DFT results

Compound, Space group, Case, measured, Method, Remark, Result
amorphous InGaZnO4 of low density (4.75 g/cm³), -, "In atom (neighbours O at 2.04, 2.07, 2.14, 2.16 and 2.30 Å; nearest metal Ga at 2.99 Å; 3.68 Å from the defect) at an O vacancy holding one H (charge 0; as H on metal; the missing O was bonded to 2 In and 1 Ga; nearest metals Ga at 1.7 Å, In at 2.7 Å, Zn at 3.3 Å, Ga at 3.3 Å and In at 3.4 Å)", -, HSE06 on r2SCAN geometries, a learned potential made the glass, l = 0 component of the spin population in the atom's PAW augmentation sphere 0.002 electrons; α minus β p-electron population in the atom's PAW sphere 0.001 electrons; atomic d spin population ρ_d within the PAW radius 0.000 electrons
methylated amorphous SiO2 with 2.8 Si-CH3/nm² and 1.4 OH/nm² (model of SiOCH), -, "reaction Ru(tmm)(CO)3 → Ru(tmm)(CO)2* + CO (Ru(tmm)(CO)3 = tricarbonyl(trimethylenemethane)ruthenium) at a full inhibitor layer of (dimethylamino)dimethyl(octyl)silane (bound by SiMe2(nOct)(NMe2) + H* → SiC10H23* + C2H7N; 0.7 per nm²), 1.45 nm² surface unit cell", -, ωB97M-V//r2SCAN+rVV10, not checked against measurements; one patch of a glass that a learned potential made; the slab may have a lower form, "transition-state energy referenced to the reactants at infinite separation 1.14 eV; E_a from the adsorbed state 1.73 eV; ΔE‡ shift of the TS level by the inhibitor (inhibited − uninhibited, best site on each) 0.03 eV; energy change of reaction from isolated reactants to adsorbed products 0.77 eV; E(separated products) − E(separated reactants) 0.99 eV"
dimer-reconstructed Si(100)-(2×1) surface with each dimer atom capped by one H, -, "etch step (*Ge)(*Si)(*SiH)SiH + HCl(g) → (*Ge)(*Si)SiHCl + *SiH2 (HCl breaking the Si-Si dimer bond; Ge in place of one of the site's Si neighbours), surface unit cell of 1.18 nm²", -, RPBE//r2SCAN+rVV10, not checked against measurements, adsorption energy before reaction (negative if bound) 0.09 eV; product energy with respect to the separated reactants -0.44 eV
amorphous SiO2 containing one OH for every six silicon atoms (simulated as Si36O75H6), -, "reaction Si-OH + HF → Si-F + H2O of one molecule with one Si-OH bond, at one 1.61 Å bond picked as typical, with the attacked Si bonded to 4 O, and the leaving O to 1 H and 1 Si at an angle of 119° to the bond, with the molecule beside it, before it reacts", -, r2SCAN+rVV10, the glass is a bond-switching model, internuclear distance r between the attacked silicon and the leaving oxygen 1.64 angstrom; d(Si–F) between the attacked atom and the F from the molecule 3.25 angstrom; r(F_mol···H_transferred) 0.95 angstrom; distance between the leaving O and the transferred H 1.79 angstrom
"tetragonal (P42/nmc) ZrO2 with La on 6.25% of the cation sites, Si on 3.12% of the cation sites and compensating vacancies on 1.56% of the O sites", -, "stress-free, one quasi-random Zr29La2SiO63 cell", -, PBEsol, the same calculation in r2SCAN+rVV10 missed its lab check, "tr(ε^S)/3 (static, relative) 37.7; minimum principal value of the static relative permittivity tensor at fixed strain 23.4; intermediate principal low-frequency dielectric constant at constant strain, ionic plus electronic 44.6; highest principal static k value at fixed strain 45.1"
Ca2SnO4, Pbca, -, Ca2SnO4 (Pbam): band gap 5.05 eV, HSE06 on r2SCAN+rVV10 geometries, -, calculated band gap E_g 4.8 eV
molybdenum monophosphide, "P-6m2, no. 187", "freestanding (10-10) thin film (t = 0.84 nm), asymmetric slab of 6 atomic layers, ordered F adlayer of 9.7 atoms/nm² on the P-terminated top surface, T = 300 K, transport along [1-210]", -, RPBE on rescaled r2SCAN geometries, not checked against measurements, ballistic conductance normalised to width 7.49 G₀/nm; Sharvin conductance per unit area 0.686 ×10¹⁵ S/m²; per-area ballistic conductance ratio (G/A)/(G/A)_bulk 1.14; σ/σ_bulk in the constant relaxation time approximation with τ = τ_bulk 0.729; ballistic conductance normalized to the clean-film value in the same crystallographic direction 0.975
isolated Ne⁰–Ag⁰ atom pair, -, "most stable electronic state found, E = 0 for the dissociated atoms", -, scalar-relativistic CCSD(T), not checked against measurements, pair potential V(r) at r = 1.1 Å 51.23 eV; pair potential V(r) at r = 1.2 Å 32.64 eV; pair potential V(r) at r = 1.3 Å 20.76 eV; pair potential V(r) at r = 1.4 Å 13.26 eV; pair potential V(r) at r = 1.5 Å 8.539 eV; pair potential V(r) at r = 1.6 Å 5.561 eV
4H-carborundum, "P63mc, no. 186", "Au interstitial (Au_i), spin magnetic moments of 1 and 0 μB in charge states +2 and +1, respectively, metastable in charge state +1", -, HISS, such values missed their lab check, emission bandwidth at 0 K for electron capture by a center of charge +2 0.33 eV
"thermal ALD of TaSi2 on Si-terminated TaSi2(10-12) from TaCp(CO)4, then Si2Cl6, then H2", -, "doses: 10 Pa for 2 s then 100 Pa for 10 s then 100 Pa for 10 s, with 5 s purges", -, a mean-field microkinetic model on rev-vdW-DF2 (worse than guessing on published processes), "this model missed its lab check; the model has no sink for the precursor's carbon, so any that stays limits growth; saturation is unsure, as dense layers rebuild the surface; no growth of TaSi2, with solid C favoured; that may be false, as this functional puts deposition too far uphill", net Si deposition per ALD cycle at 200 °C 0.00 atoms/nm²; net Ta deposition per ALD cycle at 200 °C 0.00 atoms/nm²
Re(0001) with 5.7 Cl/nm² on the terrace, -, "etch step *ReCl3 + *Cl → ReCl4(g) (the Re is an adatom, and takes Cl from the terrace), surface unit cell of 1.05 nm²", -, RPBE//r2SCAN+rVV10, not checked against measurements, reaction energy with the adsorbed products as the final state 0.02 eV; energy change to the adsorbed product in its lowest-energy binding mode found -0.23 eV
*CH3C(CH)OH → *CH3C(CH)O + *H over Cu(111), -, -, -, harmonic transition-state theory on rev-vdW-DF2, this method missed its lab check on barriers, "decadic logarithm of the forward rate coefficient in s⁻¹ at 200 °C 6.3; decadic logarithm of the forward rate coefficient in s⁻¹ at 300 °C 7.5; decadic logarithm of the forward rate coefficient in s⁻¹ at 400 °C 8.3; log10 k_b (s⁻¹ per site, unit coverages) at 300 °C 5.8"
gaseous PtI, -, name: platinum monoiodide, -, binary-encounter-Bethe (BEB) theory on Hartree-Fock orbitals with an ωB97M-V threshold, not checked against measurements; its ionization threshold is unsure; Hartree-Fock's electronic state may differ from DFT's, Maxwellian-averaged ionization rate coefficient at an electron temperature of 2 eV 8.9e-16 m³/s; Maxwellian-averaged ionization rate coefficient at an electron temperature of 3 eV 5.5e-15 m³/s; Maxwellian-averaged ionization rate coefficient at an electron temperature of 5 eV 2.7e-14 m³/s; Maxwellian-averaged ionization rate coefficient at an electron temperature of 10 eV 1.1e-13 m³/s
zinc-blende gallium(III) antimonide, "F-43m, no. 216", substitutional H impurity at the Sb site (H_Sb), -, r2SCAN+rVV10 with HSE06 band edges, a charge may not be stable; a further charge may be stable, "maximum stable charge state, q_max 2 e"
wurtzite-structure GaN containing 12.5 at.% lithium and 25 at.% hafnium relative to total cations, -, "stress-free, Ga30Hf12Li6N48 SQS supercell, one configuration, monodomain", -, r2SCAN, not checked against measurements, elastic constant C11 256 GPa; elastic constant C12 117 GPa; elastic constant C13 105 GPa; elastic constant C33 164 GPa; elastic constant C44 76 GPa
HfZrO4, Pc, "N on O's site, polar orthorhombic phase, Hf and Zr in alternate (001) planes, charge +1, on the O site with 2 Hf at 2.04 to 2.13 Å and 1 Zr at 2.17 Å, atom: Hf with 6 O at 2.03 to 2.18 Å and 1 N at 2.20 Å, 2.2 Å from the defect", -, HSE06 ΔSCF on r2SCAN geometries, "such values missed their lab check, which had only other elements; the frozen core may make Hf's shifts 10 to 20% too large", Hf 4f core-level shift relative to the perfect crystal -0.15 eV
monoclinic hafnium(IV) oxide, "P21/c, no. 14", "substitutional Al impurity at the Hf site (Al_Hf), q = -1", -, PBEsol, -, aluminum–oxygen separation for the 4th to 5th closest neighbouring oxygen atoms 2.07 angstrom; radial spring constant between aluminum and the 4th to 5th closest oxygen atoms -1.3 eV/Å²; distance between Al and its 6th closest O neighbour 2.11 angstrom; bond-stretching force constant k between Al and its 6th closest O atom -2.2 eV/Å²; distance between Al and its 7th closest O neighbour 2.73 angstrom; bond-stretching force constant k between Al and its 7th closest O atom -1.8 eV/Å²
amorphous 2:2:1 indium-gallium-zinc oxide, -, "Ga atom (bonded to 4 O; 3.80 Å from the defect) at interstitial H (charge +1; as a hydroxyl; nearest metals In at 2.6 Å, In at 2.8 Å, In at 2.9 Å, In at 3.0 Å and Ga at 3.1 Å)", -, LAK on r2SCAN geometries, such values missed their lab check; a learned potential made the glass, ⁷¹Ga quadrupole coupling C_Q (eQV_zz/h) 19.1 MHz
the aqueous cleavage of the Si-F bond of Si(SiH3)3-F (a cluster model of silicon after a halogen's etch) by water, -, "6 further explicit waters, in pure water, associative path", -, PBE0-D3(BJ)/SMD//B3LYP-D4, this method missed its lab check; the change with temperature is unreliable, log10(k_Eyring/s⁻¹) per bond at 80 °C in pure water 2.9; log10(k_Eyring/s⁻¹) per bond at 160 °C in pure water 3.0
K2Cu5Te5, Cmcm, "r2SCAN structure, axes a < b < c", -, LAK, "without dispersion, so weakly bound layers or chains may lie too far apart", "ρ₀λ product along a (constant mean free path approximation) 18.8 ×10⁻¹⁶ Ω m²; ρλ along the b axis at constant λ 2860 ×10⁻¹⁶ Ω m²; product of bulk resistivity and electron mean free path for current along c, with constant mean free path 188 ×10⁻¹⁶ Ω m²; ρ_0λ from the directionally averaged conductivity in the constant-mean-free-path approximation 51.0 ×10⁻¹⁶ Ω m²"
NiAl, Pm-3m, "free-standing 1.07 nm thick (111) film, 13 atomic layers, both faces Al-terminated, with 7.1 Cl atoms/nm² adsorbed in an ordered layer on the top face, 300 K, current along [10-1]", -, RPBE on rescaled r2SCAN geometries, not checked against measurements, conductance per unit width in the ballistic limit (Fermi energy shifted by -0.2 eV) 10.3 G₀/nm; conductance per unit width in the ballistic limit (Fermi energy shifted by -0.1 eV) 8.86 G₀/nm; conductance per unit width in the ballistic limit (Fermi energy shifted by +0.1 eV) 10.3 G₀/nm; conductance per unit width in the ballistic limit (Fermi energy shifted by +0.2 eV) 9.84 G₀/nm
gas-phase reaction W(NH2)5 → W(NH2)4 + NH2, -, -, -, CCSD(T)//PBE0-D3(BJ), not checked against measurements; a ground state's spin is unsure, DH_298 (bond dissociation enthalpy) 336.5 kJ/mol
Ru(10-10) (clean surface), -, "H2 adsorbed, 0.92 nm² surface unit cell", -, transition-state theory on optB88-vdW//r2SCAN+rVV10, not checked against measurements; its electronic state is in doubt; r2SCAN+rVV10's magnetism here may be an artefact; the adsorbed molecule has a nearly broken bond, activation energy for molecular desorption from the Arrhenius equation at 250 °C 0.47 eV; log10 of the first-order rate constant for molecular desorption in s⁻¹ at 150 °C 8.9; log10 of the first-order rate constant for molecular desorption in s⁻¹ at 250 °C 10.0; log10 of the first-order rate constant for molecular desorption in s⁻¹ at 350 °C 10.7; log10 of the first-order rate constant for molecular desorption in s⁻¹ at 450 °C 11.2
"aqueous conversion of [VO2(C2H3O2)(OH)]⁻ (tetrahedral, singlet, ligand bound by 1 carboxyl O) to [VO2(C2H3O2)(OH)]⁻ (trigonal bipyramidal, singlet, ligand bound by 2 carboxyl O)", -, "ligand, in any protonation state: acetate", -, r2SCAN-D4/SMD//B3LYP-D4 with no outer waters, not checked against measurements, standard Gibbs energy difference (products − reactants) at 25 °C 1.6 kJ/mol